First-principles data

| Crystal | Space group | Method | Cell volume per atom [Å^3/atom] |
|---|---|---|---|
| CaIn$_2$Te$_4$ | I-4 | DFT-PBEsol | 34.7 |